Simulation summary

Within HSE06, Mn in an interstitial position in trigonal tellurium is found to have a distance from the Mn atom to its nearest neighbour, Te (charge +2) of 2.78 Å and a distance from the Mn atom to its nearest neighbour, Te (charge +1) of 2.66 Å.